[PBE0-D3(BJ)//ωB97X-D3(BJ)] the gas-phase dissociative ionization e⁻ + SiH2(NMe2) → SiH2 + NMe2⁺ + 2 e⁻ (remark: not checked against measurements; a ground state's spin is unsure; the ion is taken intact, though it has a lower isomer): 0 K thermochemical threshold energy = 11.76 eV
[harmonic transition-state theory on r2SCAN+rVV10//rev-vdW-DF2] dissociation of SiH* into H* and Si* on Si-terminated C54 TiSi2(111) (remark: the same calculation in rev-vdW-DF2 missed its lab check on barriers): log₁₀ of the forward rate constant kf (s⁻¹) at 200 °C = 9.5, log₁₀ of the forward rate constant kf (s⁻¹) at 300 °C = 10.1, log₁₀ of the forward rate constant kf (s⁻¹) at 400 °C = 10.6
[rev-vdW-DF2] reaction Ru(CH2CHCH2)2(cod)(g) + 14 (CH3)2NNH2(g) → Ru(s) + 14 CH3NCH2(g) + 14 HCN(g) + 25 H2(g), cod: 1,5-cyclooctadiene (remark: this method missed its lab check, putting depositions too far uphill): ΔE_rxn (electronic) = 26.36 eV, Gibbs reaction energy at 200 °C, all gases at 1 bar each = -7.44 eV, Gibbs reaction energy at 300 °C, all gases at 1 bar each = -12.99 eV, Gibbs reaction energy at 400 °C, all gases at 1 bar each = -18.61 eV
[ωB97M-V//ωB97X-D3(BJ)] electron-impact fragmentation of SnF4(NH3) gas into the cation SnF3(NH3)⁺ and the atomic anion F⁻ (remark: not checked against measurements): 0 K thermochemical threshold energy = 9.20 eV
[PBE0-D3(BJ)//ωB97X-D3(BJ)] gas-phase dissociative ionization e⁻ + AlMe2Ph → AlMe2⁺ + Ph + 2 e⁻ (remark: not checked against measurements): 0 K thermochemical threshold energy = 10.04 eV
[r2SCAN-D4//PBE0-D3(BJ)] the gas-phase reaction SiF3(NSi2H6) → SiF3 + NSi2H6, NSi2H6: disilylamido (remark: not checked against measurements): BDE at 298 K = 483.6 kJ/mol
[LAK on r2SCAN geometries] amorphous 4:1:1 indium-gallium-zinc oxide, O atom (bonded to 1 In and 3 Zn; 2.80 Å from the defect) at interstitial H (charge -1; as H on metal; nearest metals Zn at 1.7 Å, In at 2.3 Å, In at 2.4 Å, In at 2.5 Å and In at 3.0 Å) (remark: such values missed their lab check; a learned potential made the glass; usually not the lowest form at this charge; includes a lasting rearrangement of the glass; the sign means little, as η is near 1): ¹⁷O QCC (C_Q) = 0.81 MHz
[ωB97X-D3(BJ)] gaseous PH(CF3), name: hydrido(trifluoromethyl)phosphorus: net atomic charge of phosphorus in the Hirshfeld scheme = 0.11 e, net atomic charge of hydrogen in the Hirshfeld scheme = 0.01 e, CF3 Hirshfeld charge = -0.12 e, Hirshfeld atomic spin population of phosphorus = 0.89, Hirshfeld atomic spin population of hydrogen = 0.03, Hirshfeld α − β electron population of the CF₃ ligand = 0.08
[r2SCAN meta-GGA] AlRu (No. 221), vacancy-mediated manganese diffusion, occupying the Ru lattice site, associated with a missing Ru atom: Bader charge of Mn in the lowest-energy configuration = 0.14 e, Mn magnetic moment in the lowest-energy configuration = 3.55 Bohr magnetons, relaxation volume in the lowest-energy state = 1.1 Å3, shortest Mn-Al distance in the lowest-energy state = 2.65 Å, shortest Mn-Ru distance in the lowest-energy state = 2.82 Å
[ωB97M-V//ωB97X-D3(BJ)] gaseous Rh(C4H6), name: (butadiene)rhodium (remark: a ground state's spin is unsure): proportion of Rh 4d character in the extra electron's orbital in the optimised anion structure = 63 %, proportion of C 2p character in the extra electron's orbital in the optimised anion structure = 28 %, fraction of the excess-electron orbital not spanned by the occupied free-atom shells at the anion equilibrium geometry = 6 %, root-mean-square (RMS) radius of the orbital occupied by the extra electron in the geometry-optimized anion = 1.8 Å
[HSE06 hybrid DFT] 4H-SiC, tungsten interstitial, 4H polytype, charge +1, spin 1/2, about C3v symmetry, nucleus: Si with 4 C at 1.83 to 1.88 Å, 3.99 Å from the atom with the most spin, mean of 3 alike: net unpaired spin inside the atomic Voronoi polyhedron = 0.007 electrons, local p-channel spin population (PAW-sphere projection) = -0.001 electrons, d-orbital spin population in the atom's PAW sphere = 0.003 electrons
[r2SCAN+rVV10 on rescaled r2SCAN geometries] Al2Pt (No. 225), migration of the fluorine interstitial (remark: not checked against measurements; a lower, broken-up form of the interstitial isn't counted; one hop wasn't confirmed by a DFT saddle, so a barrier may be higher; in at least one functional the barrier is too small to resolve): migration barrier for 3D diffusion without ZPE correction = 0.23 eV, Em for 3D diffusion (incl. r2SCAN ZPE) = 0.21 eV